| Compound | Case | Theory | Remark | ¹⁷O quadrupolar coupling constant C_Q [MHz] |
|---|---|---|---|---|
| low-density amorphous InGaZnO4 (4.75 g/cm³) | O atom (bonded to 1 In, 1 Ga and 1 Zn; 3.70 Å from the defect) at interstitial H (charge +1; as a hydroxyl; nearest metals Zn at 2.3 Å, Zn at 2.4 Å, In at 2.6 Å, Zn at 2.7 Å and Ga at 2.9 Å) | HSE06 on r²SCAN geometries | such values missed their lab check; a learned potential made the glass | -2.09 |